First-principles data

Task: estimate the DFT-PBE result for In₂GaAlN₄ (Cm, monoclinic).
Answer: excess enthalpy over a mechanical mixture of Cm Ga₃AlN₄ and Cm In₃AlN₄ 23.70 meV atom⁻¹